At the HSEsol level, Cr$_{21}$NbV$_2$ in C2/m (remark: doubtful: it includes the strain energy of another functional's geometry) shows a formation energy referenced to the P4/mmm phases of VCr$_7$ and NbCr$_7$ of 3.555 meV per atom.